crystal  symmetry  observed  theory  result
BaSnTi2O6  P4/mmm  -  DFT-PBEsol  mass density 6.061 g/cm³; mean NN distance 2.124 Å; a-axis length 3.947 Å; lattice parameter c 7.874 Å; mean bond length between the Sn site and its 12 nearest neighbours 2.766 Å
Hg₂MgPbS₄  No. 156  -  DFT-PBEsol  mass density 5.918 g/cm³; mean NN distance 2.543 Å; a-axis length 4.155 Å; lattice parameter c 28.57 Å; mean bond length between the Pb site and its 4 nearest neighbours 2.822 Å
AuPdZn₂  No. 225  -  DFT-PBE  mass density 11.82 g/cm³; mean NN distance 2.706 Å; a-axis length 6.249 Å; mean bond length between the Pd site and its 8 nearest neighbours 2.706 Å
NbW  No. 166  -  DFT-PBE  mass density 13.56 g/cm³; mean NN distance 2.800 Å; a-axis length 9.143 Å; lattice parameter c 5.616 Å
BaSrZr2O6  P4/mmm  -  DFT-PBEsol  mass density 5.796 g/cm³; mean NN distance 2.252 Å
Cl₃Sc  No. 176  Cl3Sc (rhombohedral, R-3): density 2.39 g/cm³ (298 K, X-ray density)  DFT-PBEsol  mass density 2.306 g/cm³; mean NN distance 2.496 Å; a-axis length 8.704 Å; lattice parameter c 3.321 Å; mean bond length between the Sc site and its 9 nearest neighbours 2.828 Å
HfO₆Pb₂Ti  No. 123  -  DFT-PBE  mass density 9.072 g/cm³; mean NN distance 2.172 Å; a-axis length 5.736 Å; lattice parameter c 4.098 Å; mean bond length between the Hf site and its 6 nearest neighbours 2.075 Å
BiSeTeTl  No. 123  -  DFT-PBE  mass density 8.168 g/cm³; mean NN distance 3.150 Å; a-axis length 4.455 Å; lattice parameter c 6.351 Å; mean bond length between the Te site and its 6 nearest neighbours 3.159 Å